DFT results

harmonic transition-state theory on optB88-vdW//rev-vdW-DF2 gives the elementary step Mo(NH2)Cl* → Mo(NH2)* + Cl* on β-Mo2N(001) (Mo/N termination) (remark: the same calculation in rev-vdW-DF2 missed its lab check on barriers; the program warned about an electronic state) a log10 of the forward rate constant in s⁻¹ (200 °C) of 4.8, a log10 of the forward rate constant in s⁻¹ (300 °C) of 6.2 and a log10 of the forward rate constant in s⁻¹ (400 °C) of 7.2.
harmonic transition-state theory on r2SCAN+rVV10//rev-vdW-DF2 predicts that dissociation of adsorbed SiFI into SiF* and I* on Si-terminated t-MoSi2(112) (tetragonal) (remark: the same calculation in rev-vdW-DF2 missed its lab check on barriers) has a log10 of the forward rate constant in s⁻¹ (200 °C) of 11.3, a log10 of the forward rate constant in s⁻¹ (300 °C) of 11.5 and a log10 of the forward rate constant in s⁻¹ (400 °C) of 11.6.
harmonic transition-state theory on RPBE//rev-vdW-DF2 predicts that the reaction CH3C(CH)(CH3)NH2* + O* → CH3C(C)(CH3)NH2* + OH* on Ru(0001) has a log10 of the forward rate constant in s⁻¹ (200 °C, per site at unit coverages) of -0.6, a log10 of the forward rate constant in s⁻¹ (300 °C, per site at unit coverages) of 1.9, a log10 of the forward rate constant in s⁻¹ (400 °C, per site at unit coverages) of 3.6 and a log10 of the backward rate constant in s⁻¹ (300 °C, per site at unit coverages) of 3.0.
harmonic transition-state theory on rev-vdW-DF2 predicts that the reaction Ir(CH2CHCH2)(CO)* → Ir(CH2CHCH2)* + CO* on Ir(211) (remark: this method missed its lab check on barriers) has a log10 of the forward rate constant in s⁻¹ (200 °C) of 5.6, a log10 of the forward rate constant in s⁻¹ (300 °C) of 6.8, a log10 of the forward rate constant in s⁻¹ (400 °C) of 7.6 and a log10 of the backward rate constant in s⁻¹ (300 °C, per site at unit coverages) of 4.9.